Calculated properties

At the DFT (PBEsol) level, Hg3Zn2Se5 (Cm) ([100] axis strained uniaxially by +1%) shows a strain energy of 0.513 meV/atom and an applied uniaxial stress (σ > 0 for tension) of 0.663 GPa. According to PET-OMat-S (machine-learned potential), Ba2SrCu3As3 (R32) (ε = +1% along [11-20], all other strain components zero) has a strain energy of 0.879 meV/atom and an applied uniaxial stress (σ > 0 for tension) of 1.109 GPa. According to GFN1-xTB (tight binding), Pb5CdSeTe5 (P3m1) (ε_biax = -1.6% in the (0001) plane) has a strain energy of 2.883 meV/atom and a ⟨σ∥⟩ (tension positive) of -1.010 GPa. At the DFT (r2SCAN) level, L12 NbRu3 ([110] axis strained uniaxially by -1.2%) (remark: doubtful) shows a strain energy of 2.246 meV/atom. According to DFT (r2SCAN), Ge7S2SeTe4 (R3m) (ε_biax = -0.8% in the (0001) plane) has a strain energy of 1.020 meV/atom and a ⟨σ∥⟩ (tension positive) of -0.770 GPa. At the PET-OMAD-S (machine-learned potential) level, Hf2InP (P63/mmc) (+0.75% biaxial strain in the (0001) plane) shows a strain energy of 1.060 meV/atom and a ⟨σ∥⟩ (tension positive) of 1.093 GPa. According to DFT (r2SCAN), CSi5 (C222) (ε_biax = +1.5% in the (010) plane) has a strain energy of 5.171 meV/atom and a ⟨σ∥⟩ (tension positive) of 3.333 GPa. According to PET-OMAD-S (machine-learned potential), MgPt4Zn3 (I4/mmm) ((100) biaxial strain, ε∥ = +2.4%, ε⊥ = 0) has a strain energy of 17.40 meV/atom and a ⟨σ∥⟩ (tension positive) of 7.695 GPa.